According to PET-OMat-S (machine-learned potential), CaAgSn3 (No. 107) has an elastic constant C11 of 37.95 GPa, an elastic constant C12 of 58.51 GPa, an elastic constant C13 of 40.11 GPa, an elastic constant C33 of 58.28 GPa and an elastic constant C44 of 0.39 GPa.
At the PBEsol+SOC level, AgNi2VS4 (No. 111) shows a density of states within about 0.2 eV of the Fermi level of 0.802 states/eV per atom, a largest spin moment on one atom of 0.516 μB and a largest orbital moment on one atom, in size of 0.061 μB.